DFT results

HSE06@PBE predicts that B1 strontium oxide (under an applied pressure of 8 GPa) has a calculated band gap of 5.00 eV. In experiments on SrO (Fm-3m) at ambient pressure, the band gap is 5.77 eV.

r²SCAN predicts that Ni2AsSb (space group P-6m2) (-1.5% uniaxial strain along [11-20]) has a calculated band gap of 0.00 eV.